Q: What does HSE give for interstitial O near the interface of SiO2 on 4H-SiC(1-100) (0.0 Å into the 4H-SiC from interface 2, bonded to 1 C + 1 Si at charge +1, bonded to 2 Si at charge -2) (remark: one site in one model; one charge is only metastable; this method missed its lab check)?
A: The vertical +1-to-0 level measured from the valence band maximum of 4H-SiC is 0.45 eV, the lattice relaxation energy following the vertical +1 → 0 transition is 0.57 eV and the ΔQ between the relaxed geometries of charge states +1 and 0 is 1.1 amu^½ Å.